Computed values

AcIrGaSn₂ (space group I4mm, no. 107), (112) face by RPBE => adsorption energy of CH₃ calculated with the RPBE functional 0.71 eV
LaCo₂As₂ (space group I4/mmm, no. 139), (103) face by RPBE => adsorption energy of CH₃ calculated with the RPBE functional 1.12 eV
AcIrInSn₂ (space group P4/nmm, no. 129), (101) face by RPBE => adsorption energy of CH₃ calculated with the RPBE functional 0.84 eV
ThPt₆B₂ (space group P6/mmm, no. 191), (101̄0) face by RPBE => adsorption energy of CH₃ calculated with the RPBE functional 0.32 eV, energy of carbon adsorption with the revised Perdew–Burke–Ernzerhof (RPBE) functional 2.81 eV, RPBE ΔΔE_ads (C − CH₃) 2.48 eV
Pd₄PtSnP (space group Pmma, no. 51), (211) face by RPBE => adsorption energy of CH₃ calculated with the RPBE functional 0.16 eV, energy of carbon adsorption with the revised Perdew–Burke–Ernzerhof (RPBE) functional 2.02 eV, RPBE ΔΔE_ads (C − CH₃) 1.86 eV
La4Rh8P9 (space group Cmcm), (110) surface by RPBE => adsorption energy of CH₃ calculated with the RPBE functional 0.28 eV, energy of carbon adsorption with the revised Perdew–Burke–Ernzerhof (RPBE) functional 2.69 eV, RPBE ΔΔE_ads (C − CH₃) 2.41 eV
NiRh₂Te₆ (space group P3̄1m, no. 162), (0001) face by RPBE => adsorption energy of CH₃ calculated with the RPBE functional 1.19 eV